DFT results

At the rev-vdW-DF2 level, Ti_5/Gr (minimum-energy configuration found, non-reacted with the surface) (remark: the same calculation in r2SCAN+rVV10 missed its lab check) shows a binding energy per atom against isolated adatoms (positive if bound) of 1.66 eV, an energy to detach one atom as an isolated adatom of 2.09 eV, an energy per atom relative to the bulk metal of 1.94 eV, a binding energy per atom against free atoms (positive if bound) of 3.44 eV and an energy to split into adsorbed clusters of 3 and 2 atoms of 2.32 eV.

According to r2SCAN+rVV10//rev-vdW-DF2, SiI3N(C(CH3)(NCH(CH3)2))(CH(CH3)2)(ads) on CoSi(100) with Co/Si surface termination (remark: the same calculation in rev-vdW-DF2 missed its lab check; an adsorbate has partly split; a lower, chelated state may have been missed; the slab's lower magnetic state isn't used) has an adsorption energy (negative if bound) of -2.73 eV and a formation energy (against CH4(g), NH3(g), SiH4(g), HI(g) and H2(g)) of 2.18 eV.

According to rev-vdW-DF2 with spin-orbit coupling, 2L HfSe2 with antiparallel AbC-AcB stacking order (vertical pressure P_z = 1 GPa, site labels in bottom-up order, uppercase anions) (remark: not checked against measurements) has a calculated band gap of 0.2 eV.

According to ωB97M-V//ωB97X-D3(BJ), the gas-phase dissociation SeO(OH)⁻ → Se(OH)⁻ + O (remark: not checked against measurements) has a dissociation energy at 0 K of 3.75 eV.